We ran r²SCAN+rVV10 on InGa3N4(010) [Cm] [wurtzite (11-20)] covered by YAg(110) [Pm-3m] and found that its closest atomic contact across the interface is 2.16 angstrom and its interfacial dipole energy is -0.89 eV.
When SiO2(101) [P4_12_12] covered by SrPd2(111) [Fd-3m] is calculated with r²SCAN+rVV10, the closest atomic contact across the interface is 2.17 angstrom and the interfacial dipole energy is -3.84 eV.